DFT results

CoMgAs₂O₇ (P2₁/c, No. 14); r2SCAN+U; enthalpy of formation: -1.79 eV per atom
Sr₂FePtO₆ (strontium iron platinum oxide) (R3̄, No. 148); hybrid DFT (HSE06); enthalpy of formation: -1.78 eV per atom
Li₄SrP₃ (lithium strontium phosphide) (I4/mmm, No. 139); DFT (r2SCAN); enthalpy of formation: -0.86 eV per atom
La-Ni-Ga compound LaNiGa (P2₁/c, No. 14); DFT (r2SCAN); enthalpy of formation: -0.61 eV per atom
Ni4GeB (P21/m); DFT (r2SCAN); enthalpy of formation: -0.22 eV per atom
6H-Ru₂CaBa₃O₉; DFT (r2SCAN); enthalpy of formation: -2.38 eV per atom
ordered Ba₀.₂Sr₀.₈O (R3̄m, No. 166); r2SCAN+rVV10; enthalpy of formation: -2.99 eV per atom
Rb2Mg3H8 (R-3m); DFT (r2SCAN); enthalpy of formation: -0.27 eV per atom